Calculated properties

r2SCAN run on Sr2Ti2Sb2OF2 (space group I4/mmm) finished: energy liberated by reaction with solid Al = 0.34 eV per Al atom, mass of Al taken up in step 1 relative to initial sample mass = 19.0 %
r2SCAN run on TbAl2Ge2 (space group #164) finished: energy liberated by reaction with solid Al = 0.00 eV per Al atom, mass of Al taken up in step 1 relative to initial sample mass = 0.0 %
r2SCAN run on AuTl2 (space group #140) (remark: the crystal is unstable) finished: energy liberated by reaction with solid Al = 0.77 eV per Al atom